MoTaHfC3 [P-3m1, trigonal] (-2.25% uniaxial strain parallel to [11-20]) was studied in r²SCAN, where its mean ε_trans equals 0.536 %.

Cu2Co8TaTi [R3m, rhombohedral] (-2% uniaxial strain parallel to [0001]) was studied in GGA-PBEsol, where its mean ε_trans equals 0.623 %.

Within GGA-PBEsol, 27R-SiC [R3m, rhombohedral] (+0.8% uniaxial strain parallel to [11-20]) is found to have a mean ε_trans of -0.124 %.

Within GGA-PBEsol, Ca2NH [P-3m1, trigonal] (-2% uniaxial strain parallel to [0001]) is found to have a mean ε_trans of 0.045 %.

Within GGA-PBEsol, In2AlN3 [P-3m1] (-2.4% uniaxial strain along [11-20]) is found to have a mean ε_trans of 0.688 %.

Within GGA-PBE, NbVCB [R3m, rhombohedral] (+2% uniaxial strain parallel to [0001]) is found to have a mean ε_trans of -0.530 %.

Within DFT-LDA, InS [I4/mcm] (-1.5% uniaxial strain along [110]) is found to have a mean ε_trans of 0.444 %.

SnPbSSe [P4/mmm, tetragonal] (+1% uniaxial strain parallel to [110]) was studied in DFT-LDA, where its mean ε_trans equals -0.085 %.

Within GGA-PBEsol, Co3Ge2Se2 [R-3m, rhombohedral] (+1.2% uniaxial strain parallel to [0001]) is found to have a mean ε_trans of -0.323 %.

Within GGA-PBE, In2Au [R3m, rhombohedral] (-0.75% uniaxial strain parallel to [0001]) is found to have a mean ε_trans of 0.424 %.

Sn2CdMgO6 [R3, rhombohedral] (-1% uniaxial strain parallel to [1-100]) was studied in GGA-PBEsol, where its mean ε_trans equals 0.341 %.

Within GGA-PBEsol, WZr4C5 [R-3m, rhombohedral] (-3% uniaxial strain parallel to [0001]) is found to have a mean ε_trans of 0.788 %.

Within GGA-PBE, AlGaP2 [R3m, rhombohedral] (-1.5% uniaxial strain parallel to [1-100]) is found to have a mean ε_trans of 0.354 %.

CaPbSb4O12 [P-31m, trigonal] (+1% uniaxial strain parallel to [1-100]) was studied in GGA-PBEsol, where its mean ε_trans equals -0.364 %.

Zr4RuPt3Si4 [Pm] (+3% uniaxial strain along [010]) was studied in GGA-PBE, where its mean ε_trans equals -0.900 %.

WSTe [P-6m2, hexagonal] (+2% uniaxial strain parallel to [1-100]) was studied in PBE+D3(BJ), where its mean ε_trans equals -0.398 %.